{"compound": "ordered Zn0.5Cd0.5Te0.5Se0.5", "space_group": "#123", "method": "PET-OMat-S (machine-learned potential)", "volume [Å³ per atom]": 24.2}
{"compound": "In3Se", "space_group": "R-3m", "method": "r2SCAN+SOC", "density of states within about 0.2 eV of the Fermi level [states/eV per atom]": 0.362, "mean Fermi velocity [10⁵ m/s]": 8.902}
{"compound": "TiRhCoGa", "space_group": "#216", "method": "DFT (r2SCAN)", "remark": "not the ground state", "elastic constant C12 [GPa]": 156.6, "elastic constant C44 [GPa]": 114.2, "largest spin moment on one atom [μB]": 1.254, "Poisson's ratio (Hill average)": 0.309, "longitudinal speed of sound in a polycrystal [km/s]": 5.904, "transverse speed of sound in a polycrystal [km/s]": 3.103}
{"compound": "ordered AmAs0.25P0.75", "space_group": "#221", "method": "DFT (r2SCAN)", "theoretical band gap [eV]": 0.00}
{"compound": "SrSnTeO6", "space_group": "P312", "method": "DFT-PBEsol", "remark": "without LO-TO splitting", "highest zone-center phonon frequency [cm⁻¹]": 665}
{"compound": "CsBaHgBi", "space_group": "#216", "system": "at the lattice parameters of RbBaHgBi", "method": "DFT-PBEsol", "hole mass (harmonic mean over directions) [m_e]": 0.292}
{"compound": "Na4Ag2I5Cl", "space_group": "C2/m", "method": "AM05", "mean electron effective mass [electron masses]": 0.26}
{"compound": "Pt4Pd4Ga", "space_group": "I4/mmm", "method": "MACE-MPA-0 (machine-learned potential)", "bulk modulus [GPa]": 199}
{"compound": "MnPtSe3S", "space_group": "#6", "system": "spin spiral with a rotation angle of 120°", "method": "hybrid DFT (HSE06)", "largest spin moment on one atom [μB]": 3.619}
{"compound": "Ba3ZrTi2O9", "space_group": "#38", "system": "at 12 gigapascals", "method": "hybrid DFT (HSE06)", "theoretical smallest direct gap [eV]": 3.748}
{"compound": "Kr", "space_group": "Im-3m", "system": "at 2 GPa", "method": "DFT (r2SCAN)", "remark": "doubtful", "hole mass (harmonic mean over directions) [m_e]": 1.519}
{"compound": "Sn2Hg3Se2Te3", "space_group": "C2/m", "method": "DFT (r2SCAN)", "formation energy [eV per atom]": -0.18}
{"compound": "arsenopyrite-type FeAsSe", "method": "SCAN0", "theoretical smallest direct gap [eV]": 2.115, "experimental value": "band gap = 0.6 eV (arsenopyrite type, ceramic, thermal gap, from resistivity at 600-900 K, resistivity vs temperature)"}
{"compound": "Mg2CdI6", "space_group": "#12", "system": "at 8 gigapascals", "method": "DFT (LDA)", "volume [Å³ per atom]": 27.1}
{"compound": "NaLi3ZrSe2S2", "space_group": "#35", "method": "PET-MAD-S 1.6+D3(BJ) (machine-learned potential)", "bulk modulus [GPa]": 23}
{"compound": "Mo3Se4Te2", "space_group": "#156", "method": "DFT (LDA)", "theoretical band gap [eV]": 0.57}
{"compound": "C8H20Cl4Se2Sn", "space_group": "P21/c", "method": "r2SCAN+D3(BJ)", "shortest distance from Se to its first shell of neighbours [Å]": 1.966, "longest distance from Se to its first shell of neighbours [Å]": 1.974}
{"compound": "Ge2H4O2SSe", "space_group": "#7", "system": "at 3 gigapascals", "method": "r2SCAN+D3(BJ)", "volume [Å³ per atom]": 12.8}
{"compound": "carbon dioxide phase I", "system": "at 1 gigapascals", "method": "MS2", "mean electron effective mass [electron masses]": 0.70}
{"compound": "Cu2HgSnTe4", "space_group": "#39", "method": "DFT (r2SCAN)", "density [g/cm³]": 6.562, "mean distance to the nearest neighbour [Å]": 2.637, "lattice constant a [Å]": 8.831, "lattice constant b [Å]": 8.769, "lattice constant c [Å]": 12.51, "experimental value": "Cu2HgSnTe4 (tetragonal, I-42m): density = 6.81 g/cm³ (calculated from X-ray cell)"}
{"compound": "Pb4SnS3Te2", "space_group": "#160", "method": "rev-vdW-DF2", "theoretical band gap [eV]": 0.38}
{"compound": "Ir3RuO8", "space_group": "R-3", "method": "SevenNet-0 (machine-learned potential)", "formation energy [eV per atom]": -0.78}
{"compound": "Sb3Se3O", "space_group": "P63/m", "system": "on the lattice of Bi3Se3O", "method": "OFR2", "remark": "doubtful", "density of states within about 0.4 eV of the Fermi level [states/eV per atom]": 0.275}
{"compound": "PtHgF6", "space_group": "#148", "system": "+0.8% axial strain in the [0001] direction", "method": "hybrid DFT (HSE06)", "mean transverse strain [%]": -0.464}